Compound & Symmetry & Case & Method & Ionization energy [eV] \\
\hline
trigonal Mg$_{5}$CaP$_{4}$ & P-3m1, trigonal & (11-20) facet, film 6.3 angstroms in thickness & DFT-r2SCAN & 4.70 \\
wolframite-type magnesium tungstate & P2/c, monoclinic & (001) facet, film 9.9 angstroms in thickness & LAK & 7.57 \\
chalcopyrite ZnSiSb$_{2}$ & - & (110) facet, film 6.4 angstroms in thickness & DFT-r2SCAN & 4.96 \\
rhombohedral Ca$_{2}$NH (calcium nitride hydride) & R-3m, rhombohedral & (11-20) facet, film 3.5 angstroms in thickness & DFT-r2SCAN & 2.65 \\
TaInBaO$_{5}$ & - & film, in (110) orientation,, slab thickness of about 11 Å, surface indexed in the ordered cell & HISS & 7.03 \\
rhombohedral SrS$_{2}$O$_{6}$ (strontium dithionate) & R3, rhombohedral & two-dimensional structure, 2 monolayers & r2SCAN+D3(BJ) & 8.31 \\
tetragonal TiS (titanium monosulfide) & I4$_{1}$md, tetragonal & (100) facet, film 11.2 angstroms in thickness & HISS & 4.52 \\
monoclinic InCaO$_{2}$Cl & C2/m, monoclinic & (100) facet, film 5.4 angstroms in thickness & HISS & 8.04 \\